Calculated properties

formula & space group & system & theory & remark & formation energy [eV] \\
\hline
Pu₂O₂S (plutonium(III) oxysulfide) & P3̄m1 & neutral sulfur-site vacancy (V_S), 30-site supercell, all Δμ = 0 relative to the elemental phases & SevenNet-l3i5 (machine-learned potential) & - & 3.26 \\
Hf₂Ni₂Si₃ & P2₁/m & neutral silicon-site vacancy (V_Si) (6-fold site), 28-site supercell, all Δμ = 0 relative to the elemental phases & MACE-MPA-0 (machine-learned potential) & - & 3.10 \\
MnNi6Zn & P4/mmm & neutral Ni vacancy (site 1 of 2), 32-atom cell, from the pure elements & MACE-MPA-0 (machine-learned potential) & - & 1.47 \\
AgCu₄In & F4̄3m & neutral indium-on-copper antisite defect (In_Cu), 24-site supercell, all Δμ = 0 relative to the elemental phases & DFT-PBEsol & doubtful & 0.29 \\
Zr₃Co₄Ge₂Si₂ & Immm & neutral cobalt-on-germanium antisite defect (Co_Ge), 33-site supercell, all Δμ = 0 relative to the elemental phases & DFT-r2SCAN & - & 2.15 \\
Hf₃Zr₄N₇ & C2/m & neutral carbon in an interstitial position (Cᵢ), 42-site supercell, all Δμ = 0 relative to the elemental phases & DFT-r2SCAN & - & 3.88 \\
Ta2W4Mo & R-3m & neutral W vacancy (next to 3 Mo, 4 Ta and 7 W), 28-atom cell, from the pure elements & PET-OMAD-S (machine-learned potential) & - & 3.48 \\
NbRu₄CuAl₄ & Amm2 & neutral ruthenium-on-aluminum antisite defect (Ru_Al) (next to 6 Al, 2 Cu and 6 Ru), 40-site supercell, all Δμ = 0 relative to the elemental phases & SevenNet-0 (machine-learned potential) & - & 2.02 \\
SnGeBi₂Te₅ & R3m & neutral germanium-site vacancy (V_Ge), 36-site supercell, all Δμ = 0 relative to the elemental phases & rev-vdW-DF2 & doubtful: it includes the strain energy of another functional's geometry & 1.50 \\
Y6ZnGeN8 & P-42m & neutral N vacancy (next to 3 Y and 1 Zn), 32-atom cell, from the pure elements & PET-OMat-S (machine-learned potential) & - & 2.25 \\
InGa₃Al₄As₈ & Pm & neutral arsenic-on-gallium antisite defect (As_Ga) (site 1 of 3), 32-site supercell, all Δμ = 0 relative to the elemental phases & PET-OMat-S (machine-learned potential) & - & 1.69 \\
CaNi₅Al₇ & Imm2 & neutral nickel-site vacancy (V_Ni) (next to 6 Al and 4 Ni), 26-site supercell, all Δμ = 0 relative to the elemental phases & MACE-MPA-0 (machine-learned potential) & - & 1.83 \\
Al₄AsSb₃ & I4̄2m & neutral antimony-site vacancy (V_Sb) (site 3 of 3), 32-site supercell, all Δμ = 0 relative to the elemental phases & DFT-r2SCAN & - & 4.06 \\
Mg₂Cd₃HgTe₆ & P4̄m2 & neutral cadmium-on-tellurium antisite defect (Cd_Te) (site 2 of 3), 24-site supercell, all Δμ = 0 relative to the elemental phases & DFT-PBEsol & - & 3.42 \\
Cd₈SSeTe₆ & R3m & neutral sulfur-on-tellurium antisite defect (S_Te) (site 3 of 6), 48-site supercell, all Δμ = 0 relative to the elemental phases & DFT-HSE06 & doubtful: it includes the strain energy of another functional's geometry & -0.27 \\
Zr₂CN & P3m1 & neutral zirconium-site vacancy (V_Zr) (site 3 of 6), 36-site supercell, all Δμ = 0 relative to the elemental phases & DFT-HSE06 & doubtful: it includes the strain energy of another functional's geometry & 6.23 \\
Nb₂Se₉ & C2/c & neutral selenium-site vacancy (V_Se) (site 2 of 5), 44-atom supercell, Se-rich conditions & optB88-vdW & doubtful: it includes the strain energy of another functional's geometry & 0.66 \\
MgMoFe₄ & F4̄3m & neutral hydrogen in an interstitial position (Hᵢ), 24-site supercell, all Δμ = 0 relative to the elemental phases & DFT-r2SCAN & doubtful & 0.20 \\
Sn2Ge3S2Se3 & Cm & neutral S vacancy (5-fold site), 50-atom cell, from the pure elements & DFT-PBEsol & doubtful & 1.91 \\
Sc4PtZn2Ga & R-3m & neutral Zn-on-Sc antisite (8-fold site), 32-atom cell, from the pure elements & DFT-HSE06 & doubtful: it includes the strain energy of another functional's geometry & 1.12 \\
Ti6N2O & P-31m & neutral N vacancy, 27-atom cell, from the pure elements & OFR2 & doubtful: it includes the strain energy of another functional's geometry & 4.42 \\
Pb3Mn3P2TeO14 & P321 & neutral O vacancy (site 1 of 3), 46-atom cell, from the pure elements & r2SCAN+rVV10 & not the ground state; doubtful: it includes the strain energy of another functional's geometry & 4.58 \\
Ge5Si2C & Cmm2 & neutral Ge interstitial, 32-atom cell, from the pure elements & optPBE-vdW & doubtful: it includes the strain energy of another functional's geometry & 2.33 \\
LaY₃Te₄ & Cmmm & neutral nitrogen in an interstitial position (Nᵢ), 48-site supercell, all Δμ = 0 relative to the elemental phases & DFT-HSE06 & doubtful: it includes the strain energy of another functional's geometry & -2.36 \\